Simulation summary

methylated amorphous SiO2 (a model of SiOCH), with 2.8 Si-CH3 and 1.4 OH per nm², reaction Ru(tmm)(CO)3 → Ru(tmm)(CO)2* + CO (Ru(tmm)(CO)3 = tricarbonyl(trimethylenemethane)ruthenium), 1.45 nm² cell by r2SCAN+rVV10 (remark: one patch of a glass that a learned potential made; the slab may have a lower form) -> Bader charge of the reacting O atom at the transition state -1.46 e, Bader charge of the reacting Ru atom at the transition state 0.86 e, Bader charge of the reacting C atom at the transition state 1.08 e